Neutral interstitial helium in Cd2Sn2AsSb3 in C2 (32-atom simulation cell) was studied in GGA-PBEsol, where its calculated ε(lowest unoccupied) − ε(highest occupied) equals 0.017 eV. A neutral cadmium vacancy (site 4 of 6) in Cd6ZnS4Se3 in R3m (42-atom simulation cell) was studied in GGA-PBEsol (remark: doubtful: the moment doesn't fit the electron count, so bands are partly filled on this k-mesh), where its total magnetic moment per cell equals 0.720 μ_B and its max. atomic spin moment m_s equals 0.097 μ_B. HfTiN2 in Pmmn was studied in r²SCAN, where its V/N equals 10.6 Å³/atom. The (1 0 0) surface plane of Ta3NbV in C2/m (13.2 Å thick) was studied in HSE12s, where its mean density of states in a window of roughly ±0.2 eV centred on E_F equals 1.153 states/eV per atom. RbHgTlCl6 in P312 was studied in GGA-PBEsol, where its C33 equals 12.78 GPa, its C44 equals 5.59 GPa, its ν_H equals 0.366, its longitudinal wave velocity of the polycrystalline aggregate equals 2.242 km s⁻¹, its transverse wave speed c_T in a polycrystalline solid equals 1.031 km s⁻¹ and its Debye temperature from elastic constants equals 108.7 K. TlFeSe2 in C2/m was studied in GGA-PBEsol (remark: not the ground state; doubtful), where its mean density of states in a window of roughly ±0.2 eV centred on E_F equals 0.600 states/eV per atom. Within LDA, VW in P4/nmm (remark: doubtful: it includes the strain energy of another functional's geometry) is found to have a formation enthalpy of -0.05 eV atom⁻¹. A neutral I vacancy (site 3 of 4) in I in C2 (24-atom cell) was studied in HSE06+D3(BJ), where its calculated width of the largest electronic gap close to E_F equals 1.482 eV, its calculated ε(lowest unoccupied) − ε(highest occupied) equals 0.053 eV, its total magnetic moment per cell equals 1 μ_B and its max. atomic spin moment m_s equals 0.165 μ_B. Experimentally, undoped I (Cmce) has a band gap of 1.3 eV. The (0 1 0) surface plane of Sc2WBiO8 in Cmmm (3.4 Å thick) was studied in GGA-PBEsol, where its mean density of states in a window of roughly ±0.2 eV centred on E_F equals 0.085 states/eV per atom. Within r2SCAN+SOC, the (0 0 1) surface plane of Ti2Ge in P4/nmm (14.2 Å thick) is found to have a mean density of states in a window of roughly ±0.2 eV centred on E_F of 0.738 states/eV per atom. A substitutional phosphorus impurity at the sulfur site in ZrS (zirconium monosulfide) in P4/nmm (1 out of 16) was studied in HISS, where its mean density of states in a window of roughly ±0.4 eV centred on E_F equals 0.434 states/eV per atom. Within EAM (force field), Pt5Pd3 in P4/mmm is found to have a V/N of 14.8 Å³/atom. Within HISS+SOC, CsAlBiH in P3m1 is found to have a calculated band gap of 0.92 eV. HfPd2Si2 in I4/mmm was studied in GGA-PBEsol, where its formation enthalpy equals -0.77 eV atom⁻¹. Neutral antisite magnesium on the yttrium sublattice in MgY2ScC in P4/mmm (40-atom supercell, referenced to the pure elements) was studied in PET-OMAD-S (machine-learned potential), where its formation energy E_f equals 0.98 eV. A neutral gallium vacancy (site 3 of 3) in Ga5As4Sb in I-4m2 (30-atom supercell, referenced to the pure elements) was studied in GGA-PBEsol, where its formation energy E_f equals 2.10 eV. Cs2Tl3Br5 in C2/m was studied in r²SCAN (remark: doubtful), where its orientationally averaged effective hole mass (harmonic average) equals 1.390 m_0. Within MS-B86bl, a thin film exposing the (100) face of LaAg4Al2 (≈10-Å-thick layer with the outermost Ag substituted by Au, indices in the ordered crystal's lattice basis) (remark: doubtful) is found to have a mean density of states in a window of roughly ±0.2 eV centred on E_F of 0.516 states/eV per atom. Within LDA, neutral interstitial selenium in Sc8Se3S4 in C2/m (30-atom simulation cell) is found to have a mean density of states in a window of roughly ±0.4 eV centred on E_F of 0.516 states/eV per atom. Within r2SCAN+SOC, Mn3FeB2C2 in Pm is found to have a mean density of states in a window of roughly ±0.4 eV centred on E_F of 0.360 states/eV per atom, a max. atomic spin moment m_s of 3.139 μ_B and a largest orbital moment magnitude on any atom of 0.042 μ_B. Within r²SCAN, Hf3Te2 in I4/mmm is found to have a mean density of states in a window of roughly ±0.4 eV centred on E_F of 0.517 states/eV per atom. Within r²SCAN, Sr2NbO4 in I4/mmm is found to have an a-axis length of 4.021 Å, a lattice constant c of 12.64 Å, a crystallographic density D_x of 5.399 g/cm³, an average nearest-neighbor distance ⟨d_NN⟩ of 2.142 Å and a smallest interatomic separation of 2.011 Å. The (1 0 0) surface plane of YNi2Al2 in I4/mmm (4.0 Å thick) was studied in HSE, where its calculated band gap equals 0.00 eV. Within HSE03, the (100) surface of MgCd4O5 in I-4 (7.8 Å film) is found to have a calculated band gap of 0.96 eV.